According to MACE-MPA-0 (machine-learned potential), HfNb3N4 (Pmm2) has a shear modulus (VRH average) of 172.6 GPa, a Young's modulus (Voigt–Reuss–Hill average) of 442.6 GPa, a Poisson's ratio ν_H in the Hill approximation of 0.282, a longitudinal sound velocity v_l (polycrystalline) of 7.663 km s⁻¹, a polycrystalline transverse sound velocity of 4.220 km s⁻¹ and a Debye characteristic temperature from elastic data of 629.8 K.
According to PET-OMat-S (machine-learned potential), LaNiGe (I4₁md, no. 109) has a shear modulus (VRH average) of 23.60 GPa, a Young's modulus (Voigt–Reuss–Hill average) of 64.81 GPa, a C11 of 110.5 GPa, a C12 of 61.19 GPa, a C13 of 76.78 GPa and a C33 of 120.7 GPa.